DFT results

According to r2SCAN with semicore states, an O atom (bonded to 4 In at 2.12 to 2.45 Å) in amorphous InGaZnO4 of low density (5.53 g/cm³) (defect-free, quenched sample 6) (remark: such values missed their lab check; a learned potential made the glass) has a quadrupole coupling C_Q of ¹⁷O of 3.37 MHz.